monoclinic HfO2 (P21/c), N on O's site next to Nb on Hf's site, charge -1, spin 1/2, on the O site with 4 Hf at a mean 2.20 Å, about C1 symmetry, nucleus: Hf with 7 O at 2.05 to 2.25 Å, 3.44 Å from the atom with the most spin by r2SCAN on HSE06 geometries (remark: hardly checked against measurements for such a metal; the isotropic part lacks core polarization) -> A$_{iso}$(¹⁷⁷Hf) 14.4 MHz, ¹⁷⁷Hf anisotropic hyperfine parameter b (A∥ = a + 2b) -0.32 MHz